Within r²SCAN, a dilute Ta solute in Zr3Al3C5 [P63/mmc] (remark: it replaces Zr) is found to have a solution enthalpy at the solid solubility limit of 0.03 eV and a ΔV of -4.9 Å³ per solute atom.

Within r²SCAN, Al1 O1 Sc3 (010) [Cmcm, No. 63] (terminated by half a plane of O, with Sc beneath) is found to have a specific surface energy of 1.47 J/m2.

Within r2SCAN with HSE06 band edges, C on P's site in Cd2SnSiP4 [I-4] (in the growth that favours it most) (remark: further charges may be stable) is found to have a ΔHf (EF = E_VBM + Eg/2) of 2.30 eV.

A V_O center in Cd1 N3 O6 Tl1 [R3, No. 146] (at (0.11, 0.38, 0.43) on the 9b Wyckoff position) was studied in r2SCAN with HSE06 band edges, where its unpaired electron number in the q = +2 state equals 0.00, its unpaired electron number in the q = +1 state equals 1, its unpaired electron number in the q = 0 state equals 2 and its unpaired electron number in the q = -1 state equals 1.

The (010) surface of SrZrSi2O7 [P21/c] (ending in SrZr over O) was studied in r²SCAN, where its outward relaxation of surface Sr atoms relative to the slab center equals -0.30 Å and its outward relaxation of surface Zr atoms relative to the slab center equals -0.48 Å.

Co2 O11 Se2 V2 (10-2) [P2_1/m, No. 11] (terminated by 2 O (out of V2O2), with O, 2 V (out of V2O2), 4 O, Co2O, Se, O, O2Se, O2Se, O, Se, Co2O, 4 O and V2O2 beneath) was studied in r2SCAN+U, where its calculated Eg(surface) equals 1.51 eV.

Within r²SCAN, Au2 O4 Sr1 (121) [I4_1/a, No. 88] (terminated by half a plane of Au, with O beneath, from the bulk band edges) is found to have a VBM depth below vacuum of 5.99 eV.

An O_F center in F6 Ga1 K2 Li1 [Fm-3m, No. 225] (optimal growth conditions for forming the defect) was studied in r2SCAN with HSE06 band edges, where its ΔEf(q = +1) with the Fermi energy at the VBM equals 0.09 eV, its ΔEf(q = 0) with the Fermi energy at the VBM equals 1.79 eV and its ΔEf(q = -1) with the Fermi energy at the VBM equals 6.39 eV.

Within r2SCAN with HSE06 band edges, a V_Be center in Be1 Ge2 N4 Zn1 [I-4, No. 82] (remark: further charges may be stable) is found to have an unpaired electron number in the q = -1 state of 1 and an unpaired electron number in the q = -2 state of 0.00.

Within r²SCAN, a neutral V_O center in Cd2 O1 S1 [I-42d, No. 122] (oxygen chemical potential at its upper limit) is found to have a ΔEf without atomic relaxation of 3.31 eV and a change in total magnetization of 0.0 μB.

A Cl_O center in Ba1 Ca1 O2 [Pnma, No. 62] (4c position, (x, y, z) = (0.16, 0.25, 0.75)) was studied in r2SCAN with HSE06 band edges (remark: further charges may be stable), where its unpaired electron number in the q = +1 state equals 0.00 and its unpaired electron number in the q = 0 state equals 1.

Within HSE06, rhombohedral gadolinium oxyfluoride (01-12) (OF-terminated, with Gd beneath, from the bulk band edges) is found to have an EA of 0.94 eV.

The (10-10) face of BaGeF6 (barium hexafluorogermanate) [R-3m, No. 166] (terminated by F (out of 3 F), with 2 F (out of 3 F) and BaGe beneath, from the bulk band edges) was studied in HSE06, where its VBM depth below vacuum equals 10.79 eV.

The C_Si–V_Si pair in alpha-quartz silica [P3_221, No. 154] was studied in HSE06 (remark: C_Si–v_Si(0) may not be converged; the host may rearrange around C_Si–v_Si(-1); C_Si–v_Si can rearrange into a lower defect), where its (-/0) CTL above the VBM equals 3.93 eV and its (-/0) CTL below the CBM equals 3.85 eV.

Sn1 Zr8 (101) [I4/mmm, No. 139] (Zr2Sn-terminated, with 3 Zr beneath and, on the other side, terminated by 3 Zr, with 3 Zr beneath) was studied in r²SCAN, where its mean surface energy γ equals 1.75 J/m2 and its average tensile surface stress (τ11 + τ22)/2 equals 1.6 N/m.

A V_Ga center in Ga4 Sb2 Se1 Sn1 [I-42m, No. 121] (optimal growth conditions for forming the defect) was studied in r2SCAN+rVV10 with HSE06 band edges (remark: further charges may be stable), where its ΔEf(q = +1) with the Fermi energy at the VBM equals 1.92 eV, its ΔEf(q = -1) with the Fermi energy at the VBM equals 2.08 eV, its ΔEf(q = -2) with the Fermi energy at the VBM equals 2.68 eV and its ΔEf(q = -3) with the Fermi energy at the VBM equals 3.24 eV.

A neutral V_Be center in Be3 F9 Rb1 Zn1 [P-6c2, No. 188] (beryllium chemical potential at its upper limit) was studied in r²SCAN, where its change in total magnetization equals 0.0 μB.

C2H6N4O4PRb (010) [Fdd2, No. 43] (terminated by H (out of NH), with NH (out of NH2), CO, O, H (out of NH2), NH, RbP, N (out of NH) and NH2 beneath, from the bulk band edges) was studied in HSE06, where its EA equals -0.43 eV.

Within PBE0, the Nb_Hf–V_Hf pair in monoclinic hafnium oxide [P2_1/c, No. 14] (remark: the host may rearrange around Nb_Hf–v_Hf(+1); Nb_Hf–v_Hf can rearrange into a lower defect; the host may rearrange around v_Hf(0)) is found to have an association energy (positive = bound) for (Nb_Hf–V_Hf)^{+} formed from Nb_Hf^{+} + V_Hf^{0} of 0.36 eV.

Within r2SCAN+rVV10 with HSE06 band edges, substitutional vanadium on the Ge site in Ge2 S1 Se1 [Pmc2_1, No. 26] (Wyckoff position 2b at (0.5, 0.36, 0.25), most favourable chemical potential limit for the defect) (remark: further charges may be stable) is found to have a ΔEf(q = +3) with the Fermi energy at the VBM of 2.15 eV, a ΔEf(q = +2) with the Fermi energy at the VBM of 1.58 eV, a ΔEf(q = +1) with the Fermi energy at the VBM of 1.31 eV, a ΔEf(q = 0) with the Fermi energy at the VBM of 1.46 eV, a ΔEf(q = -1) with the Fermi energy at the VBM of 2.86 eV and a ΔEf(q = -2) with the Fermi energy at the VBM of 4.08 eV.

Within r2SCAN+rVV10 with HSE06 band edges, a V_Sr center in SrSeO3 (strontium selenite) [P2_1/c, No. 14] is found to have a (2-/-) CTL above the VBM of 1.66 eV and a (2-/-) CTL below the CBM of 4.23 eV.

A V_As center in As1 Ge1 P1 Zn1 [Cc, No. 9] was studied in r2SCAN with HSE06 band edges (remark: further charges may be stable), where its unpaired electron number in the q = 0 state equals 1 and its unpaired electron number in the q = -1 state equals 0.00.

Within HSE06, Nb on W's site in Ca3WO6 [P21/c] is found to have a (-/+) CTL above the VBM of 1.25 eV and a (-/+) CTL below the CBM of 3.49 eV.

A Ca_Al center in Al14 Ca11 O32 [C2, No. 5] (4c position, (x, y, z) = (0.02, 0.13, 0.29)) was studied in r2SCAN with HSE06 band edges (remark: further charges may be stable), where its full width at half maximum of the emission band at 300 K for electron capture at charge 0 equals 0.71 eV.